DFT results

## LaNbO6Te (#2)
DFT-r2SCAN results
electrons per atom (filled shells, La 5d): 1.1
band centre from the valence band top (filled shells, La 5d): -3.00 eV
electrons per atom (filled shells, La 4f): 0.2
band centre from the valence band top (filled shells, La 4f): -2.05 eV
electrons per atom (filled shells, Nb 4d): 2.6
band centre from the valence band top (filled shells, Nb 4d): -3.31 eV